DFT results

Within r2SCAN meta-GGA, Ta5OsSi3 [P63/mcm] is found to have a density of 13.59 g/cm³, an energy above competing phases of 360 meV/atom, a cohesive energy of 7.15 eV/atom and a states at Fermi level of 0.50 per eV per atom. Within r²SCAN+rVV10, Li2SrI4 [I-42m] is found to have a density of 4.25 g/cm³ and a cohesive energy of 3.09 eV/atom. Within r2SCAN meta-GGA, MgVO2 [R-3m] is found to have a density of 4.67 g/cm³, an energy above competing phases of 12 meV/atom and a cohesive energy of 5.62 eV/atom. CsCrCl3 [C2/c] was studied in r2SCAN meta-GGA, where its density equals 3.39 g/cm³, its energy above competing phases equals -15 meV/atom and its cohesive energy equals 3.44 eV/atom. In the lab, BaSi2 (orthorhombic BaSi2 type, Pnma) shows a density of 3.54 g/cm³. Within r2SCAN meta-GGA, BaSi2 [P63/mmc] is found to have a density of 4.24 g/cm³, an energy above competing phases of 29 meV/atom, a cohesive energy of 4.22 eV/atom and a states at Fermi level of 0.26 per eV per atom. MnTaNbO6 [P42nm] was studied in r²SCAN+U, where its density equals 6.63 g/cm³ and its energy above competing phases equals 25 meV/atom. LaNi2Al3 [Cmcm] was studied in DFT (PBE), where its density equals 5.44 g/cm³, its energy above competing phases equals -21 meV/atom, its cohesive energy equals 4.63 eV/atom and its states at Fermi level equals 0.50 per eV per atom. Within r2SCAN meta-GGA, Ni2BeH [I4mm] is found to have a density of 7.00 g/cm³, an energy above competing phases of 60 meV/atom, a cohesive energy of 4.04 eV/atom and a states at Fermi level of 0.33 per eV per atom.